Simulation summary

r²SCAN with a full core hole predicts that an O atom (neighbours Zn at 2.01 Å (which has 5 O), In at 2.11 Å (5 O), In at 2.12 Å (5 O), Ga at 2.15 Å (5 O); 2.77 Å from the defect) at an O vacancy (charge +2; the missing O was bonded to 2 In and 1 Ga; nearest metals In at 2.3 Å, In at 2.3 Å, Ga at 2.4 Å, Zn at 2.6 Å and Zn at 3.4 Å) in a-In–Ga–Zn–O with cation ratio In:Ga:Zn = 4:2:3 (broadening width 1 eV, energies corrected to reproduce the experimental peak in ZnO) (remark: not checked against measurements; a learned potential made the glass) has an O K-edge absorption intensity at the top of peak 1 of 4 (as a cross section) of 0.90 Mb, a maximum cross-section σ_max of O K-edge absorption peak 2 of 4 of 1.01 Mb, an O K-edge XANES peak cross-section (peak 3 of 4) of 0.60 Mb and an oxygen K-edge X-ray absorption cross section at peak 4 of 4 of 0.47 Mb.
LAK with a full core hole on r²SCAN geometries gives an O atom (of a hydroxyl; neighbours In at 2.26 Å (which has 6 O), In at 2.28 Å (7 O), In at 2.39 Å (6 O), In at 2.54 Å (6 O); H at 0.981 Å; 0.98 Å from the defect) at interstitial H (charge +1; as a hydroxyl; nearest metals In at 2.6 Å, In at 2.7 Å, In at 2.7 Å, Ga at 2.8 Å and In at 3.0 Å) in a-In–Ga–Zn–O with cation ratio In:Ga:Zn = 3:2:1 (broadening width 1 eV, energies corrected to reproduce the experimental peak in ZnO) (remark: not checked against measurements; a learned potential made the glass) an O K-edge absorption intensity at the top of peak 1 of 2 (as a cross section) of 1.25 Mb and a maximum cross-section σ_max of O K-edge absorption peak 2 of 2 of 0.91 Mb.
LAK with a full core hole on r²SCAN geometries gives an O atom (of a hydroxyl; neighbours Ga at 1.92 Å (which has 5 O), Zn at 2.00 Å (4 O), In at 2.35 Å (6 O); H at 1.008 Å; 1.01 Å from the defect) at interstitial H (charge +1; as a hydroxyl; nearest metals Zn at 2.4 Å, Ga at 2.4 Å, Zn at 2.6 Å, In at 2.7 Å and Ga at 2.8 Å) in a-In–Ga–Zn–O with cation ratio In:Ga:Zn = 1:1:4 (broadening width 1 eV, energies corrected to reproduce the experimental peak in ZnO) (remark: not checked against measurements; a learned potential made the glass; includes a lasting rearrangement of the glass) an O K-edge absorption intensity at the top of peak 1 of 3 (as a cross section) of 0.99 Mb, a maximum cross-section σ_max of O K-edge absorption peak 2 of 3 of 1.43 Mb and an O K-edge XANES peak cross-section (peak 3 of 3) of 0.41 Mb.
LAK with a full core hole on r²SCAN geometries gives an O atom (neighbours Zn at 1.91 Å (which has 4 O), Zn at 1.96 Å (4 O), Zn at 2.01 Å (4 O), Zn at 2.24 Å (4 O)) in amorphous In-Zn mixed oxide with a molar In-to-Zn ratio of 1:5 (pristine structure from quench run 4, 1 eV line broadening, absolute energy scale set by the measured peak of ZnO) (remark: not checked against measurements; a learned potential made the glass) an O K-edge absorption intensity at the top of peak 1 of 3 (as a cross section) of 0.95 Mb, a maximum cross-section σ_max of O K-edge absorption peak 2 of 3 of 0.39 Mb and an O K-edge XANES peak cross-section (peak 3 of 3) of 0.37 Mb.
r²SCAN with half a core hole gives an O atom (neighbours Ga at 1.88 Å (which has 4 O), Zn at 2.03 Å (4 O), Zn at 2.03 Å (4 O), In at 2.14 Å (6 O)) in a-In–Ga–Zn–O with cation ratio In:Ga:Zn = 1:4:1 (pristine structure from quench run 1, 1 eV line broadening, absolute energy scale set by the measured peak of ZnO) (remark: not checked against measurements; a learned potential made the glass) an O K-edge absorption intensity at the top of peak 1 of 3 (as a cross section) of 1.07 Mb, a maximum cross-section σ_max of O K-edge absorption peak 2 of 3 of 1.00 Mb and an O K-edge XANES peak cross-section (peak 3 of 3) of 0.53 Mb.
r²SCAN with a full core hole predicts that the mean spectrum of 8 random O atoms in a-In–Ga–Zn–O with cation ratio In:Ga:Zn = 2:1:3 (pristine structure from quench run 4, 1 eV line broadening, absolute energy scale set by the measured peak of ZnO) (remark: not checked against measurements; a learned potential made the glass) has an O K-edge absorption intensity at the top of peak 1 of 2 (as a cross section) of 0.89 Mb and a maximum cross-section σ_max of O K-edge absorption peak 2 of 2 of 0.83 Mb.
r²SCAN with half a core hole gives an O atom (neighbours Ga at 1.85 Å (which has 4 O), Ga at 1.92 Å (4 O), Zn at 1.96 Å (4 O); 2.76 Å from the defect) at an O vacancy (charge 0; the missing O was bonded to 2 Ga and 1 Zn; nearest metals Zn at 1.5 Å, Ga at 1.9 Å, Ga at 2.4 Å, Zn at 3.2 Å and Zn at 3.4 Å) in amorphous Ga-Zn mixed oxide with a molar Ga-to-Zn ratio of 1:2 (broadening width 1 eV, energies corrected to reproduce the experimental peak in ZnO) (remark: not checked against measurements; a learned potential made the glass) an O K-edge absorption intensity at the top of peak 1 of 3 (as a cross section) of 1.08 Mb, a maximum cross-section σ_max of O K-edge absorption peak 2 of 3 of 1.10 Mb and an O K-edge XANES peak cross-section (peak 3 of 3) of 0.62 Mb.
r²SCAN with a full core hole predicts that an O atom (of a hydroxyl; neighbours Zn at 1.99 Å (which has 4 O), Ga at 2.05 Å (6 O), Zn at 2.08 Å (5 O); H at 0.969 Å; 0.97 Å from the defect) at interstitial H (charge +1; as a hydroxyl; nearest metals Zn at 2.3 Å, Ga at 2.5 Å, Zn at 2.5 Å, In at 2.7 Å and Ga at 2.9 Å) in a-In–Ga–Zn–O with cation ratio In:Ga:Zn = 2:1:2 (broadening width 1 eV, energies corrected to reproduce the experimental peak in ZnO) (remark: not checked against measurements; a learned potential made the glass) has an O K-edge absorption intensity at the top of peak 1 of 4 (as a cross section) of 1.18 Mb, a maximum cross-section σ_max of O K-edge absorption peak 2 of 4 of 0.84 Mb, an O K-edge XANES peak cross-section (peak 3 of 4) of 0.57 Mb and an oxygen K-edge X-ray absorption cross section at peak 4 of 4 of 0.51 Mb.
r²SCAN with a full core hole predicts that an O atom (neighbours Ga at 1.94 Å (which has 5 O), Ga at 2.07 Å (5 O), In at 2.08 Å (5 O), In at 2.36 Å (6 O)) in amorphous In-Ga mixed oxide with a molar In-to-Ga ratio of 2:1 (pristine structure from quench run 4, 1 eV line broadening, absolute energy scale set by the measured peak of ZnO) (remark: not checked against measurements; a learned potential made the glass) has an O K-edge absorption intensity at the top of peak 1 of 3 (as a cross section) of 0.97 Mb, a maximum cross-section σ_max of O K-edge absorption peak 2 of 3 of 0.65 Mb and an O K-edge XANES peak cross-section (peak 3 of 3) of 0.86 Mb.
r²SCAN with a full core hole predicts that an O atom (neighbours Ga at 1.85 Å (which has 5 O), Ga at 1.87 Å (5 O), In at 2.21 Å (5 O)) in amorphous In-Ga-Zn oxide (In:Ga:Zn = 2:3:1) (defect-free, quenched sample 8, 1 eV broadening, energy scale calibrated to ZnO's measured peak) (remark: not checked against measurements; a learned potential made the glass) has an O K-edge absorption intensity at the top of peak 1 of 3 (as a cross section) of 0.94 Mb, a maximum cross-section σ_max of O K-edge absorption peak 2 of 3 of 1.31 Mb and an O K-edge XANES peak cross-section (peak 3 of 3) of 0.31 Mb.
LAK with a full core hole on r²SCAN geometries predicts that an O atom (neighbours Ga at 1.87 Å (which has 4 O), Zn at 1.96 Å (4 O), Zn at 2.04 Å (5 O), Zn at 2.08 Å (4 O)) in a-In–Ga–Zn–O with cation ratio In:Ga:Zn = 5:1:3 (pristine structure from quench run 5, 1 eV line broadening, absolute energy scale set by the measured peak of ZnO) (remark: not checked against measurements; a learned potential made the glass) has an O K-edge absorption intensity at the top of peak 1 of 2 (as a cross section) of 1.61 Mb and a maximum cross-section σ_max of O K-edge absorption peak 2 of 2 of 0.43 Mb.
LAK with a full core hole on r²SCAN geometries gives an O atom (neighbours Ga at 1.95 Å (which has 5 O), Zn at 2.02 Å (5 O), Zn at 2.04 Å (4 O), In at 2.25 Å (5 O)) in melt-quenched amorphous InGaZnO4 (quench rate 270 K/ps) (pristine structure from quench run 5, 1 eV line broadening, absolute energy scale set by the measured peak of ZnO) (remark: not checked against measurements; a learned potential made the glass) an O K-edge absorption intensity at the top of peak 1 of 3 (as a cross section) of 0.95 Mb, a maximum cross-section σ_max of O K-edge absorption peak 2 of 3 of 0.71 Mb and an O K-edge XANES peak cross-section (peak 3 of 3) of 0.62 Mb.